Mg<sub>2</sub>Sb (space group #225) by DFT (PBEsol) => near-Fermi-level density of states (DOS, window half-width ≈ 0.2 eV) 0.664 states/eV per atom, average electron speed at the Fermi level 7.729 10⁵ m/s, polarization-averaged intraband plasma energy 6.435 eV, (ρλ)_avg over directions 9.396 10⁻¹⁶ Ω m²
ZrTiSi<sub>2</sub> (space group #25), at 15 GPa by WC => near-Fermi-level density of states (DOS, window half-width ≈ 0.2 eV) 0.493 states/eV per atom, average electron speed at the Fermi level 5.088 10⁵ m/s
R8 germanium by DFT (PBE) (remark: doubtful) => near-Fermi-level density of states (DOS, window half-width ≈ 0.2 eV) 0.114 states/eV per atom
LaNi<sub>2</sub> (space group #227), cell parameters taken from ZrNi<sub>2</sub> by DFT (PBE) => near-Fermi-level density of states (DOS, window half-width ≈ 0.2 eV) 0.625 states/eV per atom, maximum spin magnetic moment on a single atom 0.000 μ_B